Simulation summary

crystal & system & method & remark & additional s electron count in the atom's sphere compared with its defect-free value \\
\hline
amorphous gallium-zinc oxide (1:1 Ga:Zn) & Zn atom (with a share of the trapped electrons; neighbours O at 1.95, 1.96 and 2.50 Å; nearest metal Ga at 2.34 Å; 2.27 Å from the defect) at interstitial H (charge -1; as a hydroxyl; nearest metals Zn at 2.2 Å, Zn at 2.3 Å, Zn at 2.4 Å, Zn at 2.5 Å and Zn at 2.8 Å) & DFT-r2SCAN & a learned potential made the glass; metals trap two of the electrons; includes a lasting rearrangement of the glass & 0.12 \\
amorphous indium gallium zinc oxide with an atomic ratio of In:Ga:Zn = 10:1:1 & In atom (with a share of the trapped electrons; neighbours O at 2.19, 2.19, 2.20 and 2.24 Å; nearest metal In at 3.01 Å; 2.76 Å from the defect) at interstitial H (charge -1; as a hydroxyl; nearest metals Ga at 2.7 Å, Zn at 2.7 Å, In at 2.8 Å, In at 3.0 Å and In at 3.2 Å) & DFT-r2SCAN & a learned potential made the glass; it may ionize in a larger cell; metals trap two of the electrons, and in HSE06 such forms are almost never as stable as charge +1; includes a lasting rearrangement of the glass & 0.12 \\
amorphous indium-zinc oxide (5:1 In:Zn) & In atom (with a share of the trapped electrons; neighbours O at 2.13, 2.15, 2.34 and 2.54 Å; nearest metal In at 2.93 Å; 1.7 Å from the defect) at an O vacancy holding one H (charge -1; as H on metal; the missing O was bonded to 3 In; nearest metals In at 1.7 Å, In at 1.9 Å, In at 2.3 Å, Zn at 3.0 Å and In at 3.8 Å) & DFT-r2SCAN & a learned potential made the glass; it may ionize in a larger cell; metals trap two of the electrons, and in HSE06 such forms are almost never as stable as charge +1 & 0.12 \\
amorphous indium-gallium oxide (1:1 In:Ga) & In atom (with a share of the trapped electrons; neighbours O at 2.11, 2.19 and 2.24 Å; nearest metal Ga at 2.62 Å; 1.77 Å from the defect) at an O vacancy holding one H (charge -1; as H on metal; the missing O was bonded to 2 In and 1 Ga; nearest metals Ga at 1.5 Å, In at 1.8 Å, In at 2.3 Å, Ga at 3.0 Å and Ga at 3.3 Å) & DFT-r2SCAN & a learned potential made the glass; it may ionize in a larger cell; metals trap two of the electrons, and in HSE06 such forms are almost never as stable as charge +1 & 0.18 \\
amorphous gallium-zinc oxide (1:5 Ga:Zn) & Ga atom (with a share of the trapped electrons; neighbours O at 1.93, 1.96 and 2.03 Å; nearest metal Zn at 2.43 Å; 2.77 Å from the defect) at interstitial H (charge -1; as a hydroxyl; nearest metals Zn at 2.4 Å, Zn at 2.6 Å, Zn at 2.7 Å, Zn at 2.7 Å and Zn at 2.7 Å) & DFT-r2SCAN & a learned potential made the glass; metals trap two of the electrons, and in HSE06 such forms are almost never as stable as charge +1; includes a lasting rearrangement of the glass & 0.13 \\